Task: estimate the r2SCAN shifted to the HSE06 gap result for Bi6MgO20P4 (space group P-1).
Answer: onset of direct absorption at 1 per μm 4.90 eV, calculated onset above band gap 0.15 eV, onset of direct absorption at 10 per μm 5.22 eV, direct absorption at 589 nm 0.00 per μm and efficiency of an ideal solar cell 0.5 μm thick by direct absorption 0.0 %

Task: estimate the DFT (r2SCAN) result for Ir3Zr2Sc2 (space group R-3m).
Answer: bulk modulus 154 GPa

Q: What does DFT (r2SCAN) give for Ga2Ag3La4 (space group P-3m1)?
A: The field gradient Vzz (Ga) is 2.90 ×10²¹ V/m², the field gradient's asymmetry (Ga) is 0.00, the quadrupole coupling size (Ga) is 12.0 MHz and the highest NQR line (Ga) is 6.00 MHz.

Q: What does DFT (r2SCAN) give for MnPd5Pt2 (space group Pbam)?
A: The states at the Fermi level per eV per atom of its element (Mn 3d) is 0.21, the states at the Fermi level per eV per atom of its element (Pd 4d) is 1.24 and the states at the Fermi level per eV per atom of its element (Pt 5d) is 1.37.

Q: What does DFT (r2SCAN) give for Rh4Ru5 (space group I4/mmm)?
A: The unscreened plasma energy of free electrons is 6.44 eV, the least unscreened plasma energy over polarisations is 6.08 eV, the lowest plasmon is 9.71 eV, the plasmonic quality −ε1/ε2 at 633 nm is 0.79, the sunlight absorbed by an opaque piece is 18 % and the daylight through a 10 nm film is 7 %.

Q: What does r2SCAN+rVV10 give for CrCe2Rb3S6 (space group C2/m)?
A: The magnetic moment is 0.4 μB per atom.

Q: What does DFT (r2SCAN) give for Gd5As2O10I (space group C2/m)?
A: The electrons per atom (filled shells, As 4p) is 1.8, the band centre from the valence band top (filled shells, As 4p) is -4.28 eV, the electrons per atom (filled shells, O 2p) is 4.9, the band centre from the valence band top (filled shells, O 2p) is -2.96 eV, the electrons per atom (filled shells, I 5p) is 5.3 and the band centre from the valence band top (filled shells, I 5p) is -1.88 eV.

Q: What does r2SCAN+U+rVV10 give for MgCo2Cl6 (space group C2/m)?
A: The electron effective mass is 27.00 electron masses.

Task: estimate the r2SCAN with spin–orbit coupling result for SnRbAs (space group P3m1).
Answer: valence spin splitting 61 meV, conduction spin splitting 18 meV and conduction spin splitting coefficient α 0.75 eV Å

Q: What does r2SCAN+rVV10 shifted to the HSE06 gap give for C10H14N2O3 (space group P-1)?
A: The refractive index at long wavelengths is 1.85, the electronic permittivity is 3.41, the refractive index at 589 nm is 2.01, the birefringence at long wavelengths is 0.636, the birefringence at 589 nm is 0.965 and the onset of direct absorption at 1 per μm is 2.91 eV.

Task: estimate the r2SCAN with spin–orbit coupling result for GaMnNbC (space group P-3m1).
Answer: magnetic anisotropy constant 0.36 MJ/m³, magnetic anisotropy energy 0.12 meV per magnetic atom, magnetic anisotropy field 1.6 T, magnetic hardness parameter 1.20, bound on the energy product 62 kJ/m³ and spin magnetisation 0.56 T

Q: What does DFT (r2SCAN) give for SnAu3Ba2 (space group Imm2)?
A: The colour CIELAB (L*) is 73, the colour CIELAB (a*) is 1, the colour CIELAB (b*) is -2 and the colour CIELAB (C*) is 2.

Task: estimate the DFT (r2SCAN) result for Sr2NiAuIn4 (space group Amm2).
Answer: elastic constant (C44) 25.0 GPa, elastic constant (C55) 24.8 GPa and elastic constant (C66) 48.9 GPa

Q: What does r2SCAN+rVV10 give for NpTl2NaS4 (space group P2/m)?
A: The mean Bader charge (Na) is 0.86 e, the mean Bader charge (Tl) is 0.61 e, the mean Bader charge (Np) is 2.01 e and the mean Bader charge (S) is -1.02 e.

Task: estimate the DFT (r2SCAN) result for Ir3Th7 (space group P63mc).
Answer: states at the Fermi level 1.06 per eV per atom

Task: estimate the DFT (r2SCAN) result for InAgYCa (space group F-43m).
Answer: interband ε2 (3 eV) 12 and interband ε2 (5 eV) 5.5

Q: What does DFT (r2SCAN) give for GaRu4Zr5 (space group P4/mmm)?
A: The states at the Fermi level is 0.47 per eV per atom.

Task: estimate the r2SCAN+rVV10 shifted to the HSE06 gap result for InHoSrCl6 (space group P-31c) (remark: 4f levels left out).
Answer: onset of direct absorption at 1 per μm 4.64 eV, calculated onset above band gap 0.13 eV, onset of direct absorption at 10 per μm 4.86 eV, direct absorption at 589 nm 0.00 per μm and efficiency of an ideal solar cell 0.5 μm thick by direct absorption 0.0 %

Task: estimate the DFT (r2SCAN) result for GaCoSm3S7 (space group P63).
Answer: density 5.23 g/cm³

Q: What does DFT (r2SCAN) give for GaPdCa (space group P-62m)?
A: The mean Bader basin volume (Ca) is 13.5 Å³, the mean Bader basin volume (Pd) is 26.2 Å³ and the mean Bader basin volume (Ga) is 20.1 Å³.

Q: What does r2SCAN+rVV10 give for germanium disulphide (space group P42/nmc)?
A: The electron effective mass is 0.26 electron masses.

Q: What does DFT (r2SCAN) give for columbium (space group Fddd)?
A: The resistivity times mean free path along worst axis is 6.24 ×10⁻¹⁶ Ω m².

Q: What does DFT (r2SCAN) give for Ga5Pd2Sc5 (space group Immm)?
A: The mean Bader charge (Sc) is 1.48 e, the mean Bader charge (Pd) is -1.40 e and the mean Bader charge (Ga) is -0.92 e.

Task: estimate the r2SCAN+rVV10 result for Au4SnBi2Sb (space group I4/mmm).
Answer: shear modulus 19.0 GPa, Young's modulus 53.2 GPa, Poisson ratio 0.40, density 12.5 g/cm³, hydrostatic bulk modulus 88.8 GPa and universal anisotropy index 15